{"compound": "baddeleyite (zirconium(IV) oxide)", "system": "nearest-neighbor N_O–Si_Zr pair, +2 charge state, spin-1/2, at the O site with 3 Zr neighbors at an average distance of 2.09 Å, near-C1 symmetry", "method": "HSE06 hybrid DFT", "net spin magnetization summed over all N sites [electrons]": 0.74, "net spin magnetization summed over all O sites [electrons]": 0.26, "net spin magnetization summed over all Si sites [electrons]": 0.00, "net spin magnetization summed over all Zr sites [electrons]": 0.00}
{"compound": "the reaction O2* → 2 O* on Ru(10-15) precovered with 2.4 Me-amd per nm²", "system": "1.69 nm² cell, Me-amd: N,N'-dimethylacetamidinate", "method": "r²SCAN+rVV10//rev-vdW-DF2", "remark": "the same calculation in rev-vdW-DF2 missed its lab check on clean surfaces' barriers; the clean surface's cell may differ in width", "transition-state destabilisation relative to the clean surface, both energies referenced to the gas (positive = less stable) [eV]": 0.30}
{"compound": "reaction of SiF(OCH3)3 with HF to form SiF2(OCH3)2 and CH3OH in the gas phase", "method": "ωB97M-V//ωB97X-D3(BJ)", "transmission coefficient κ (Eckart tunneling, highest TS, 100 °C)": 1.2, "transmission coefficient κ (Eckart tunneling, highest TS, 200 °C)": 1.1, "transmission coefficient κ (Eckart tunneling, highest TS, 300 °C)": 1.1, "transmission coefficient κ (Eckart tunneling, highest TS, 400 °C)": 1.1}
{"compound": "a-In–Ga–Zn–O with cation ratio In:Ga:Zn = 1:4:1", "system": "O atom (bonded to 1 In and 2 Ga; 3.04 Å from the defect) at interstitial H (charge -1; as a hydroxyl; nearest metals Ga at 2.5 Å, In at 2.7 Å, In at 2.8 Å, In at 3.2 Å and Ga at 3.2 Å)", "method": "r2SCAN meta-GGA", "remark": "not checked against measurements; a learned potential made the glass; metals trap two of the electrons, and in HSE06 such forms are almost never as stable as charge +1; without the cell's charged background, about 0.2 eV higher per unit of positive charge; with the core hole its sign may differ", "initial-state O 1s core-level shift (CLS) from the mean O binding energy in the defect-free film [eV]": 0.10, "initial-state O 1s core-level shift (CLS) from the same atom's binding energy in the pristine structure [eV]": -0.15}
{"compound": "dipalladium silicide", "space_group": "P-62m", "system": "Nb_i defect", "method": "optB86b-vdW on r²SCAN geometries", "remark": "not checked against measurements; a lower, disordered structure isn't counted", "dissolution energy of Nb, referenced to bulk Nb [eV]": 1.39}
{"compound": "α-cristobalite SiO2(101) surface with 4.9 single silanol groups per nm²", "system": "band of the skeletal bend at CH bonded to two C and O (mixed with the skeletal bend at Hf bonded to five O; the lower in wavenumber of 2 such; one mode per cell) at the reacting site after the step O-H* + Hf(OiPr)4 → O-Hf(OiPr)3* + iPrOH, A_cell = 1.6 nm²", "method": "rev-vdW-DF2", "remark": "not checked against measurements; the product may have lower forms", "surface-normal component of the infrared intensity per cell [km/mol]": 6.6}
{"compound": "gallium mononitride", "system": "nearest-neighbor Mn_Ga–V_N pair, charge +2, spin 3/2, about Cs symmetry, nucleus: N with 1 Mn at 1.91 Å and 3 Ga at 1.98 to 1.99 Å, 1.91 Å from the atom with the most spin", "method": "HSE06 hybrid DFT", "remark": "may be spin-contaminated", "spin-up minus spin-down p occupation in the atom's PAW sphere [electrons]": -0.081}
{"compound": "a-In-Ga-O (cation ratio In:Ga = 3:1)", "system": "In atom (neighbours O at 2.06, 2.08, 2.10, 2.16 and 2.32 Å; nearest metal In at 3.22 Å), quenched sample no. 6, free of defects", "method": "r²SCAN ΔSCF", "remark": "not checked against measurements; a learned potential made the glass", "In 3d core-level binding energy shift relative to the In average in the defect-free film [eV]": -0.21}
{"compound": "a-Ga-Zn-O (cation ratio Ga:Zn = 5:1)", "system": "O atom (bonded to 4 Ga at 1.85 to 2.18 Å), quenched sample no. 4, free of defects", "method": "r2SCAN meta-GGA", "remark": "such values missed their lab check; a learned potential made the glass", "¹⁷O quadrupole coupling C_Q (eQV_zz/h) [MHz]": 4.17, "EFG asymmetry parameter η": 0.76}
{"compound": "Si0.5Ge0.5(100)-(2×1):Cl surface (one Cl on each dimer atom) with 13.1 O per nm² then adsorbed", "system": "removal of one surface atom as GeO(g), A = 1.23 nm² per surface cell", "method": "rev-vdW-DF2//r²SCAN+rVV10", "remark": "not checked against measurements; a rebuilt layer, which a real surface needn't reach; an upper bound; one random arrangement of the alloy", "removal energy at the easiest site found, with any ligands taken from the surface [eV]": 2.25}
{"compound": "gaseous SnF4", "system": "name: tin tetrafluoride", "method": "G0W0@ωB97X-D3(BJ)//ωB97X-D3(BJ)", "binding energy of occupied level 1, counted from the highest, with levels of like energy grouped [eV]": 16.0}
{"compound": "hafnium diboride", "space_group": "P6/mmm", "system": "Zn dissolved, chemical potentials bounded by the elemental phases or spontaneous vacancy formation, competing compounds not considered", "method": "RPBE on r²SCAN geometries", "remark": "the same calculation in r2SCAN missed its lab check; may not be converged with the cell's size; this route is in doubt", "Q (V_Hf mechanism, equilibrium, Hf-rich, from the most stable site) [eV]": 11.90, "equilibrium activation energy for diffusion by the Hf vacancy mechanism, relative to its most stable site (B-rich limit) [eV]": 6.29}
{"compound": "step in which adsorbed H2O and adsorbed F react to give adsorbed HF and adsorbed OH on Rh(100)", "method": "harmonic transition-state theory on optB88-vdW//rev-vdW-DF2", "remark": "the same calculation in rev-vdW-DF2 missed its lab check on barriers; no saddle was found on the path", "log10 of the reverse rate constant in s⁻¹ at 300 °C, per site at unit coverages": 13.1}
{"compound": "gaseous B(NH2)(NHtBu)2", "system": "name: aminobis(tert-butylamino)borane", "method": "ωB97X-D3(BJ)", "Hirshfeld charge on B [e]": 0.18, "stockholder (Hirshfeld) charge on the amido ligand [e]": -0.08, "Hirshfeld charge on each tert-butylamido ligand [e]": -0.05}
{"compound": "Si–N bond cleavage in the silicon nitride cluster model SiF3-N(SiH3)2 by two HF molecules in aqueous solution", "system": "3 additional explicit water molecules, 1 M preassociated etchant, alternative associative pathway, not the lowest path found", "method": "ωB97M-V/C-PCM//B3LYP-D4", "remark": "this method missed its lab check; ωB97M-V's Si-N barriers are far below those from measured etch rates", "Gibbs free energy of activation ΔG‡ at 25 °C for the greatest climb from the reactants or any previously reached minimum [kJ/mol]": 51.4}
{"compound": "bare (10-10) facet of hexagonal wurtzite ZnO", "system": "surface Zn atom (bonded to 3 O, and to F of the adsorbate; 0.1 Å above the adsorbate-free surface's top heavy atom; one of 2 alike) beside the adsorbed product of the step WF6 → WF5* + F*, θ = 0.75 nm⁻²", "method": "r²SCAN ΔSCF on r²SCAN+rVV10 geometries", "remark": "its lab check passed, but had no case like this; the product may have lower forms", "Zn 2p3/2 core-level shift with respect to the substrate line [eV]": 0.77, "Zn 2p3/2 initial-state shift vs. the substrate line [eV]": 0.40, "final-state (screening) contribution to the Zn 2p3/2 binding energy shift from the substrate line [eV]": 0.37}
{"compound": "SiH3CH3* → CH3* + SiH3* on PF3-precovered (4.3 nm⁻²) Co/Si-terminated CoSi(100)", "system": "lateral cell area: 1.17 nm²", "method": "optB88-vdW//rev-vdW-DF2", "remark": "not checked against measurements", "energy of reaction with all species adsorbed separately [eV]": 0.24}
{"compound": "TiN(111)–orthorhombic Hf0.5Zr0.5O2–TiN(111) sandwich structure with its oxygen content raised by 5.6 atoms/nm²", "system": "O atom (bonded to 1 Mg at 2.09 Å, 2 Zr at 2.12 to 2.22 Å and 1 Hf at 2.12 Å; bonded to the added Mg; 3.8 Å into the orthorhombic Hf0.5Zr0.5O2 from the electrode's outer plane that the polarization points towards) at Mg on Hf's site (3.0 Å into the orthorhombic Hf0.5Zr0.5O2 from the electrode's outer plane that the polarization points towards) in a stack", "method": "LAK ΔSCF on r²SCAN geometries", "remark": "atoms' shifts narrowly missed their lab check; one small model of the interface; the oxide has a head-to-head domain wall; the shift's zero is unsure by a few tenths of an eV", "O 1s XPS shift relative to the mean line of pristine orthorhombic-phase Hf0.5Zr0.5O2, 3 to 5.5 Å from the metal [eV]": -0.07}
{"compound": "3C-carborundum", "system": "Mn_Si defect, 3C polytype, charge 0, spin 3/2, about Cs symmetry, nucleus: Mn with 4 C at 1.97 to 1.99 Å, part of the defect and with the most spin", "method": "HSE06 hybrid DFT", "remark": "transition-metal guests' couplings missed their lab check; the orbital term is left out, and may be large", "isotropic ⁵⁵Mn HFC a_iso [MHz]": -68.5, "⁵⁵Mn anisotropic hyperfine coupling b (A∥ = a + 2b) [MHz]": 28.2}
{"compound": "H-covered Si(001)-2×1, strained by +3.0% in its plane", "system": "neutral Bi atom on Si's site, 2.51 nm² cell", "method": "r²SCAN+rVV10", "average bismuth–host bond length in the first atomic layer of the surface [Å]": 2.71, "average bond distance ⟨r⟩ to the surrounding host atoms for Bi in the second atomic plane [Å]": 2.73, "mean nearest-neighbour Bi–host distance in the third atomic layer, between dimer rows [Å]": 2.70, "average Bi bond length to host neighbours, layer 3 (under a dimer row) [Å]": 2.65, "mean host–Bi bond length for substitutional Bi in the fourth atomic layer between the dimer rows [Å]": 2.68, "mean Bi–host bond distance at a fourth-layer site beneath a dimer row [Å]": 2.62}
{"compound": "Hf0.25Zr0.75O2 in the tetragonal P42/nmc structure with Y replacing 6.25% of the cations, charge-balanced by vacancies on 1.56% of the O sites", "system": "σ = 0, single SQS configuration, Zr23Hf7Y2O63", "method": "r²SCAN+rVV10", "remark": "not checked against measurements", "average high-frequency dielectric constant ε∞": 4.96}
{"compound": "reaction Ir(MeCp)(cod)* → Ir(cyclo[CCH2CH2CHCHCH2CH2CH])(MeCp)* + H* on Ir(111) precovered with 3.7 NH per nm²", "system": "1.61 nm² cell, cod: 1,5-cyclooctadiene", "method": "r²SCAN+rVV10//rev-vdW-DF2", "remark": "the same calculation in rev-vdW-DF2 missed its lab check on clean surfaces' barriers; the layer has a lower arrangement that the search missed; the search may have missed a lower arrangement of the layer; it binds differently on the clean surface; the clean surface's value is doubtful", "transition-state destabilisation relative to the clean surface, both energies referenced to the gas (positive = less stable) [eV]": 1.14}
{"compound": "P42/nmc tetragonal Hf0.5Zr0.5O2 containing 3.12% strontium and 6.25% tantalum on the metal sites", "system": "σ = 0, single SQS configuration, Zr15Hf14Ta2SrO64", "method": "r²SCAN+rVV10", "remark": "the tetragonal cell is distorted, and is tetragonal only on average", "ECN of Ta": 5.5, "average bond distance of Ta to its bonded neighbors [Å]": 1.974, "ECN of Hf": 6.7, "average bond distance of Hf to its bonded neighbors [Å]": 2.135, "ECN of Zr": 6.9, "average bond distance of Zr to its bonded neighbors [Å]": 2.159}
{"compound": "MgF2(110)", "system": "ligand transfer F* + Sn(acac)2 → acac* + SnF(acac), which hands acac to a top Mg atom (originally bonded to 5 F), 1.58 nm² cell", "method": "HSE06-D3(BJ)//r²SCAN+rVV10", "remark": "r2SCAN+rVV10 missed its lab check on barriers; a lower path may exist; a more strongly bound state lies off this path; the saddle may be that of another motion", "maximum energy climb along the path through desorption, from any state to a later one [eV]": 1.14}